PBEsol run on tetragonal Nb2CuSb3 (P-4m2), -1.5% uniaxial strain along [001] finished: density of states within about 0.2 eV of the Fermi level = 0.543 states/eV per atom, energy relative to the unstrained cell = 2.538 meV/atom, uniaxial stress, positive in tension = -2.948 GPa
BEEF-vdW run on tetragonal Ni8CrV (P4/m) (remark: doubtful: the average over energy may be far from the value at the Fermi level itself, and can even change the other way) finished: density of states within about 0.2 eV of the Fermi level = 1.378 states/eV per atom
r2SCAN run on MoPt2 (Immm), -1.6% biaxial strain in the (100) plane finished: density of states within about 0.2 eV of the Fermi level = 0.594 states/eV per atom, mean Fermi velocity = 5.413 10⁵ m/s, energy relative to the unstrained cell = 13.75 meV/atom, mean in-plane stress, positive in tension = -9.222 GPa
LDA run on TaRu2In (Fm-3m) finished: density of states within about 0.2 eV of the Fermi level = 0.149 states/eV per atom, mean Fermi velocity = 2.762 10⁵ m/s
optB88-vdW run on orthorhombic Rh4Ti2SiGe (Cmmm) finished: density of states within about 0.2 eV of the Fermi level = 0.452 states/eV per atom
HSE06 run on tetragonal AlCuTi (P4/nmm), on the lattice of VCuAl finished: density of states within about 0.2 eV of the Fermi level = 0.445 states/eV per atom
LDA run on cubic Ag3Ge (Pm-3m) finished: density of states within about 0.2 eV of the Fermi level = 0.305 states/eV per atom, mean Fermi velocity = 10.66 10⁵ m/s, shear modulus (Hill average) = 27.88 GPa, Young's modulus (Hill average) = 77.77 GPa, elastic constant C11 = 147.8 GPa, elastic constant C12 = 110.8 GPa
MS0 run on TiVCo2P2 (P-4m2) finished: density of states within about 0.2 eV of the Fermi level = 0.285 states/eV per atom, spin polarisation near the Fermi level = 89.58 %, largest spin moment on one atom = 1.114 μB